Within r2SCAN+rVV10, an N atom (in C4H12N2Si; bonded to 2 C and Si) of reacted SiH2(NMe2)2 (split into C4H12N2Si (on Ir) and 2 × H (on Ir)) on adsorbate-free Ir(111) (θ = 0.98 nm⁻²) (remark: other products may be lower) is found to have a nitrogen–carbon bond length of 1.46 Å, a nitrogen–silicon bond length of 1.72 Å and a height above the topmost non-hydrogen atom of the adsorbate-free surface of 3.4 Å.
Within r2SCAN+rVV10, an N atom (in C2H6N; bonded to 2 C, and to Si of the surface) of the adsorbed product of the step SiMe3(NMe2) → SiMe3* + NMe2* on bare α-quartz SiO2(0001), closed by siloxane bridges (θ = 0.70 nm⁻²) (remark: the product may have lower forms) is found to have a nitrogen–carbon bond length of 1.46 Å, an interatomic distance of the N-Si bond (adsorbate to substrate) of 1.72 Å and a height above the topmost non-hydrogen atom of the adsorbate-free surface of 1.4 Å.
An N atom (in C7H12HfNO; bonded to 2 C and Hf; accepting an H bond from O) of the adsorbed product of the step O-Hf(C5H5)(NMe2)2* + H2O → O-Hf(C5H5)(NMe2)(OH)* + HNMe2 (earlier: HfCp(NMe2)3 binds at O-H and loses NMe2 as HNMe2) on amorphous Ta2O5 with 4.7 OH per nm² (coverage 0.79 per nm²) was studied in r2SCAN+rVV10 (remark: one small patch, and a learned potential made the glass; the surface is metastable, as it has a lower form; the product may have lower forms), where its nitrogen–carbon bond length equals 1.46 Å, its nitrogen–hafnium bond length equals 2.05 Å, its H···A distance as acceptor A in O–H···A equals 1.98 Å and its height above the topmost non-hydrogen atom of the adsorbate-free surface equals 0.1 Å.
An N atom (bonded to C and W) of intact adsorbed W(NtBu)2(NMe2)2 on clean (100) facet of the cubic polymorph of TaN (distorted structure) (θ = 0.65 nm⁻²) was studied in r2SCAN+rVV10 (remark: the thin slab distorts; the surface is metastable, as it has a lower form; at best metastable, as a reacted form is lower; a bond of the surface opens), where its nitrogen–carbon bond length equals 1.44 Å, its nitrogen–tungsten bond length equals 1.79 Å and its height above the topmost non-hydrogen atom of the adsorbate-free surface equals 3.7 Å.
Within r2SCAN+rVV10, an N atom (in C16H41N4Ta; bonded to C and Ta) of reacted Ta(NtBu)(NEt2)3 (turned into C16H41N4Ta (with H2 from the slab, on O)) on amorphous Al2O3 surface with OH at an areal density of 7.2 nm⁻² (θ = 0.45 nm⁻²) (remark: one small patch, and a learned potential made the glass; the surface is metastable, as it has a lower form; other products may be lower) is found to have a nitrogen–carbon bond length of 1.44 Å, a nitrogen–tantalum bond length of 1.80 Å and a height above the topmost non-hydrogen atom of the adsorbate-free surface of 3.1 Å.
Within r2SCAN+rVV10, an N atom (bonded to 2 C and Hf; one of 2 alike) of intact adsorbed Hf(NEtMe)4 on bare, unpassivated (001) surface of the C54 polymorph of TiSi2 (θ = 0.64 nm⁻²) (remark: the thin slab distorts; the surface is metastable, as it has a lower form) is found to have a nitrogen–carbon bond length of 1.46 Å, a nitrogen–hafnium bond length of 2.08 Å and a height above the topmost non-hydrogen atom of the adsorbate-free surface of 4.2 Å.
Within r2SCAN+rVV10, an N atom (bonded to 2 C and Hf; one of 2 alike) of intact adsorbed HfCp(NMe2)3 on adsorbate-free Al(111) (θ = 0.91 nm⁻²) is found to have a nitrogen–carbon bond length of 1.45 Å, a nitrogen–hafnium bond length of 2.05 Å and a height above the topmost non-hydrogen atom of the adsorbate-free surface of 6.0 Å.
An N atom (in C6H18N3Sn; bonded to 2 C and Sn) of the adsorbed product of the step O-H* + Sn(NMe2)4 → O-Sn(NMe2)3* + HNMe2 on hydroxylated (111)-oriented slab of bixbyite In2O3 with 3.4 bridged OH groups per nm² (θ = 0.56 nm⁻²) was studied in r2SCAN+rVV10 (remark: the product may have lower forms), where its nitrogen–carbon bond length equals 1.45 Å, its nitrogen–tin bond length equals 2.03 Å and its height above the topmost non-hydrogen atom of the adsorbate-free surface equals 3.6 Å.
Within r2SCAN+rVV10, an N atom (in C6H18N3Ti; bonded to 2 C and Ti, and to Si of the surface) of the adsorbed product of the step Ti(NMe2)4 → Ti(NMe2)3* + NMe2* on bare Si(100), with buckled dimers (p(2×2)) (coverage 0.85 per nm²) (remark: the product may have lower forms) is found to have a nitrogen–carbon bond length of 1.48 Å, a nitrogen–titanium bond length of 2.16 Å, an interatomic distance of the N-Si bond (adsorbate to substrate) of 1.87 Å and a height above the topmost non-hydrogen atom of the adsorbate-free surface of 1.3 Å.